- CoCrBr4 (space group Cmmm), at 4 GPa: PBEsol (remark: doubtful) DOS within ~0.2 eV of EF 0.699 states/eV per atom
- titanium monosilicide (TiSi) (space group Cmmm): SCAN DOS within ~0.2 eV of EF 0.508 states/eV per atom, average band velocity magnitude at EF 5.018 10⁵ m/s
- α-tin monoxide (space group P4/nmm), -1.6% biaxial strain in the (001) plane: PBE+D2 DOS within ~0.2 eV of EF 0.060 states/eV per atom
- MnSiSb2 (space group P3m1): PBEsol DOS within ~0.2 eV of EF 0.470 states/eV per atom, average band velocity magnitude at EF 4.226 10⁵ m/s, spin polarisation of the electronic states near the Fermi level -37.88 %, maximum atom-resolved spin moment 3.275 μB
- RuHfSr2O6 (space group C2/m), -1% biaxial strain in the (001) plane: PBE DOS within ~0.2 eV of EF 0.279 states/eV per atom, spin polarisation of the electronic states near the Fermi level -98.76 %, maximum atom-resolved spin moment 1.399 μB, E_strain 2.273 meV/atom, ⟨σ∥⟩ (tension positive) -2.600 GPa
- NiPdTe4 (space group P2/m), +3% biaxial strain in the (001) plane: LDA (VWN) DOS within ~0.2 eV of EF 0.509 states/eV per atom
- AgLiCuS2 (space group I-4m2), at 2 GPa: PBEsol DOS within ~0.2 eV of EF 0.542 states/eV per atom
- In3Ag2 (space group C2/m), at 2 GPa: r2SCAN (remark: doubtful: the k-mesh, or the interpolation on it, may be too coarse) DOS within ~0.2 eV of EF 0.340 states/eV per atom
- PtNbSe2Te2 (space group P2/m), at 1 GPa: r2SCAN+rVV10 DOS within ~0.2 eV of EF 0.688 states/eV per atom
- W3TaTi2 (space group P3m1), +1.6% biaxial strain in the (0001) plane: r2SCAN DOS within ~0.2 eV of EF 1.020 states/eV per atom, E_strain 8.698 meV/atom, ⟨σ∥⟩ (tension positive) 5.302 GPa
- AuGa3 (space group Pm-3n): PBE (remark: doubtful) DOS within ~0.2 eV of EF 0.443 states/eV per atom
- SnRuSr2O6 (space group P4/mmm): PBEsol DOS within ~0.2 eV of EF 0.350 states/eV per atom, spin polarisation of the electronic states near the Fermi level -4.35 %, maximum atom-resolved spin moment 1.172 μB
- Al2Cu3Ni3 (space group R-3m): PBE DOS within ~0.2 eV of EF 0.497 states/eV per atom
- OsZrSr2O6 (space group P4/mmm): PW91 DOS within ~0.2 eV of EF 0.331 states/eV per atom, spin polarisation of the electronic states near the Fermi level 1.09 %, maximum atom-resolved spin moment 0.058 μB
- HfSSe (space group P63mc): PBE+D3(BJ) (remark: doubtful) DOS within ~0.2 eV of EF 0.105 states/eV per atom
- TiHfSi2 (space group Cmmm): WC (remark: doubtful) DOS within ~0.2 eV of EF 0.464 states/eV per atom
- Nb3Ta2C5 (space group P-6m2), on the lattice of Ta2Nb3N5: r2SCAN DOS within ~0.2 eV of EF 0.677 states/eV per atom
- molybdenum phosphide (MoP) (space group P-6m2): LDA+SOC DOS within ~0.2 eV of EF 0.410 states/eV per atom, average band velocity magnitude at EF 5.943 10⁵ m/s
- AlGaNAs (space group P3m1), -1% biaxial strain in the (0001) plane: PBEsol DOS within ~0.2 eV of EF 0.118 states/eV per atom, E_strain 2.174 meV/atom, ⟨σ∥⟩ (tension positive) -2.018 GPa
- SnGe5Si2 (space group R3m), +0.75% biaxial strain in the (0001) plane: GFN1-xTB (tight binding) DOS within ~0.2 eV of EF 0.055 states/eV per atom, E_strain 1.041 meV/atom, ⟨σ∥⟩ (tension positive) 0.934 GPa
- germanium carbide (GeC) (space group Cm), +1.2% uniaxial strain along [010]: PBE DOS within ~0.2 eV of EF 0.162 states/eV per atom, E_strain 1.658 meV/atom, longitudinal stress in uniaxial tension (+) or compression (−) 3.415 GPa
- cuprostibite (dicopper antimonide): WC DOS within ~0.2 eV of EF 0.294 states/eV per atom
- PdCo2Fe3 (space group P-3m1): r2SCAN DOS within ~0.2 eV of EF 0.982 states/eV per atom, spin polarisation of the electronic states near the Fermi level -73.55 %, maximum atom-resolved spin moment 3.116 μB
- WGeSi (space group Cmcm), +1% biaxial strain in the (010) plane: LAK (remark: doubtful) DOS within ~0.2 eV of EF 0.089 states/eV per atom
- Si2CN (space group R-3m): PBE DOS within ~0.2 eV of EF 0.154 states/eV per atom, average band velocity magnitude at EF 11.06 10⁵ m/s
- Hg2CaP2 (space group I4/mmm): r2SCAN DOS within ~0.2 eV of EF 0.393 states/eV per atom
- CdAg2 (space group Immm), +1.2% biaxial strain in the (001) plane: PBE DOS within ~0.2 eV of EF 0.296 states/eV per atom, ⟨σ∥⟩ (tension positive) 1.282 GPa
- CrMnS2Br2, sheet: PBEsol DOS within ~0.2 eV of EF 0.429 states/eV per atom, maximum atom-resolved spin moment 3.417 μB
- B2 GaCo (space group Pm-3m), +1.6% uniaxial strain along [111]: revPBE+SOC DOS within ~0.2 eV of EF 0.612 states/eV per atom, average band velocity magnitude at EF 2.506 10⁵ m/s
- In3CuCo (space group P3m1): PBE DOS within ~0.2 eV of EF 0.416 states/eV per atom, Hill-averaged shear modulus GH 41.62 GPa, isotropic Young's modulus in the Voigt–Reuss–Hill (VRH) scheme 107.6 GPa, single-crystal elastic constant C11 134.0 GPa, single-crystal elastic constant C12 70.76 GPa, single-crystal elastic constant C13 46.69 GPa
- ZrMoN2 (space group P-3m1): PBE (remark: doubtful) DOS within ~0.2 eV of EF 0.335 states/eV per atom
- MoCuBa2Se6 (space group I4/m): AM05 DOS within ~0.2 eV of EF 0.468 states/eV per atom, spin polarisation of the electronic states near the Fermi level 81.01 %, maximum atom-resolved spin moment 1.085 μB